Calculated properties

Task: estimate the G0W0 from r2SCAN, with spin-orbit coupling where it matters, at 300 K result for 2H-SiC.
Answer: DOS mass of holes mdh from G0W0 quasiparticle bands 1.67 m0